Calculated properties

r2SCAN with HSE06 band edges predicts that Ir on B's site in Al7BN8 (Cm) (an ordered alloy) has a zero-phonon transition energy for electron capture by the q = +1 defect of 3.10 eV, a Franck–Condon relaxation energy on electron trapping by the +1 charge state of 0.68 eV, a mean energy of the phonons coupled to electron capture by a center of charge +1 of 87 meV, a Huang–Rhys factor S (lower bound, electron capture, q = +1) of 7.8, a configuration-coordinate crossing-point barrier for electron capture by the +1 charge state of 2.17 eV and a spectral width of the emission at T = 300 K (e⁻ capture, initial q = +1) of 0.59 eV.

rev-vdW-DF2 predicts that WS2 (P63/mmc) (2H polytype, in shear on (0001) along [2-1-10], other stresses relaxed) (remark: not checked against measurements) has a γ_eng at τ_peak of 7.0 %.

r2SCAN ΔSCF predicts that an O atom (neighbours Zn at 1.96 Å (which has 4 O), Zn at 2.00 Å (4 O), In at 2.13 Å (5 O), In at 2.19 Å (5 O)) in amorphous multicomponent oxide with In, Ga and Zn cations in a mole ratio of 1:1:4 (pristine, quenched model 5) (remark: not checked against measurements; a learned potential made the glass) has an O 1s XPS binding energy shift vs. the mean over O atoms in the defect-free film of -0.28 eV.

DFT-HSE06 predicts that a Si dangling bond (backed by three O) with added NH2 near the interface of SiO2 on Si0.5Ge0.5(001) strained to Si (depth in a-SiO2 = 3.2 Å, relative to interface 2) (remark: one site in one model; the site was built around H, so may be tight; a lower structure may be missing; its depth differs with its charge; not checked against measurements) has a free-radical NH2 binding energy (positive for binding), total charge 0 unchanged of 4.98 eV, a NH2 dissociation energy to the free NH2 radical, Fermi level at the valence-band edge of Si0.5Ge0.5 of 4.98 eV, a binding energy (positive if bound) relative to a free NH2 radical, Fermi level at mid-gap of Si0.5Ge0.5 of 4.98 eV and a binding energy (positive if bound) relative to a free NH2 radical, Fermi level at the CBM of Si0.5Ge0.5 of 4.98 eV.